Simulation summary

| Crystal | Space group | Method | Result |
|---|---|---|---|
| C17H11Cl2N3Zn | P-1 | r2SCAN+rVV10 | hull distance 208 meV atom⁻¹; cohesive energy per atom 5.26 eV/atom; ρ 1.76 g/cc |
| FrAuTl2 | Cmcm | DFT-r2SCAN | mean net atomic charge of Fr from Bader analysis 0.68 e; mean net atomic charge of Au from Bader analysis -0.72 e; mean net atomic charge of Tl from Bader analysis 0.02 e |
| K2Pb2TeS2 | C2/m | r2SCAN+rVV10 | computed electronic band gap 0.99 eV |
| ThGe2 | Cmmm | DFT-r2SCAN | reflectance at 450 nm 51 %; reflectance at 550 nm 51 %; reflectance at 633 nm 50 %; reflectance at 650 nm 51 % |
| La2NiIr3Ga4 | P-4m2 | DFT-r2SCAN | real part of the relative permittivity at 633 nm 0.85; imaginary permittivity ε″ at 633 nm 18 |
| Rb2TbBiSe4 | P2/m | r2SCAN+rVV10 shifted to the HSE06 gap | refractive index at 589 nm approximately along c* 2.63; index of refraction at 589 nm along a principal axis tilted 5° from a 2.96; refractive index along the b axis at 589 nm 2.98 |
| HgIn2Bi | Fm-3m | r2SCAN+rVV10 | mean net atomic charge of Hg from Bader analysis -0.34 e; mean net atomic charge of In from Bader analysis 0.31 e; mean net atomic charge of Bi from Bader analysis -0.29 e |
| AmTc2O8 | P-3m1 | r2SCAN+rVV10 | formation energy -1.93 eV/atom |
| LaAu(CO3)2 | C2/c | r2SCAN shifted to the HSE06 gap | direct absorption onset at α = 1 μm⁻¹ 5.46 eV; computed E_onset − Eg 0.27 eV; direct absorption onset at α = 10 μm⁻¹ 5.63 eV; coefficient of direct absorption for 589 nm light 0.00 per μm; photovoltaic efficiency limit of a 0.5 μm film from direct optical transitions 0.0 % |
| CePuI4 | Imma | r2SCAN+U | N(EF) 0.53 per eV per atom |
| RbAgSe4 | P2_12_12_1 | r2SCAN+rVV10 | bandgap pressure coefficient αP -40.9 meV/GPa; computed change in band gap per unit volumetric strain 0.80 eV; computed rate of change of the minimum vertical gap with the natural logarithm of volume 0.77 eV; K 19.5 GPa |
| K2Ce2CoO6 | C2/m | r2SCAN+U | electron effective mass along b 16 m₀; electron effective mass along [100] 19 m₀ |
| MgPd6Cu2 | P-3m1 | DFT-r2SCAN | NN Mg–Pd separation 2.56 Å; NN Pd–Cu separation 2.57 Å |
| YTi2Pt9 | P4/mmm | DFT-r2SCAN | real part of the relative permittivity at 633 nm 20; imaginary permittivity ε″ at 633 nm 37 |
| CaSbF5 | Cc | DFT-r2SCAN | electron effective mass along b 0.84 m₀; conduction-band effective mass at 6° from the c axis 1.1 m₀; me* (6° from a*) 1.6 m₀ |
| Np3PuO8 | Pm-3m | DFT-HSE06 | computed electronic band gap 1.98 eV |
| TlCo2PaO6 | Cmcm | r2SCAN+U | hole eff. mass (b direction) 4.1 m₀; hole effective mass along the a axis 11 m₀; c-axis hole effective mass 12 m₀ |
| Co2MnPaO6 | P1 | r2SCAN+U | conduction-band effective mass at 3° from the c axis 1.9 m₀; effective electron mass at 13° to the [1−10] direction 24 m₀; effective electron mass at 11° to the [11−1] direction 49 m₀ |
| GdCoSi2 | Cmcm | DFT-r2SCAN | net magnetic moment μ 0.00 μ_B/atom |
| PbBi2Po2S2 | R-3m | DFT-HSE06 | computed electronic band gap 0.52 eV |
| K2PdBr2Cl2 | Cmmm | r2SCAN+rVV10 shifted to the HSE06 gap | a-axis refractive index at 589 nm 2.01; refractive index along the b axis at 589 nm 1.90; c-axis refractive index at 589 nm 1.66 |
| Y3Mg7Ru | P6_3/mmc | DFT-r2SCAN | bare Drude plasma energy 3.06 eV; lowest bare plasma energy over all polarisations 2.90 eV; lowest plasmon energy 11.73 eV; −ε1/ε2 at 633 nm 0.86; αs (opaque sample) 28 %; VLT (10 nm film) 31 % |
| RbSnH | P2_1/m | r2SCAN+rVV10 | hole effective mass at 12° from the normal to the ab plane 0.46 m₀; hole eff. mass (b direction) 1.8 m₀; m* of holes at 12° from the a-axis 5.1 m₀ |
| MnFeCrO4 | P4_122 | DFT-HSE06 | magnitude of the largest Fe magnetic moment within atomic spheres 4.02 μ_B; magnitude of the largest Mn magnetic moment within atomic spheres 4.02 μ_B; magnitude of the largest Cr magnetic moment within atomic spheres 2.52 μ_B; magnitude of the largest O magnetic moment within atomic spheres 0.16 μ_B |